{"compound": "clean Ru(0001) vs. SiOCH modelled as methylated a-SiO2 with 2.8 Si-CH3/nm² and 1.4 OH/nm²", "system": "initial uptake of bis(ethylcyclopentadienyl)ruthenium after the inhibitor butylamine (100 Pa; a full layer wherever it stays), precursor pressure at the surface 10 Pa", "method": "transition-state theory on rev-vdW-DF2//r2SCAN+rVV10 (no better than guessing on published processes)", "remark": "this method missed its lab check on sticking probabilities; first steps on ideal surfaces, not a film's selectivity; one patch of a glass that a learned potential made; the limits are for a further step that takes 1 s or no time; the slab may have a lower form; this approach missed its lab check on selectivity; uptake on Ru(0001) is rough; uptake on SiOCH may be too high", "lower limit of log10 r_uptake(Ru(0001)) − log10 r_uptake(SiOCH) at 150 °C": 11.7, "log10(uptake rate on Ru(0001) / uptake rate on SiOCH) at 150 °C, upper limit": 14.7}